Simulation summary

Ba4N4Si [P-43n, cubic] | r2SCAN+rVV10 | cell volume per atom 19.1 A^3/atom
AsGe2Te3 [Immm, orthorhombic], (1 1 0) surface | r2SCAN+rVV10 | E_vac − EF 4.40 eV
F8NaO4Rb4VW [Cm, monoclinic], (1 1 0) surface | r2SCAN+rVV10 | specific surface energy 0.30 J/m²
As2Ba4Te [I-42d, tetragonal] | r2SCAN+rVV10 | crystallographic density Dx 5.34 g/cc | energy above the lowest-energy combination of other phases -42 meV atom⁻¹ | E_coh per atom 4.11 eV per atom
Al5Co10Ga4Mn [I4/m, tetragonal] | r²SCAN | elastic shear modulus 109 GPa | elastic modulus (E) 271 GPa
Ag4Al3Cd2 [Amm2, orthorhombic] | r²SCAN | elastic shear modulus 26 GPa | elastic modulus (E) 72 GPa
Au2Cd4Hg2Pd3 [I4/mmm, tetragonal] | r²SCAN | cell volume per atom 18.3 A^3/atom
C2GaSc2Ta [P63/mmc, hexagonal] | r²SCAN | bulk modulus K 144 GPa
Be5TiN4 [Pbcm] | r²SCAN | formation energy -1.21 eV per atom
InTiS2 [R-3m] | r²SCAN | magnetization M 0.00 μB per atom
Co2O6Zr [Pbcn, orthorhombic] | HSE06 | computed Eg 1.10 eV
cubic antiperovskite GeOSr3 | HSE06 | computed Eg 0.24 eV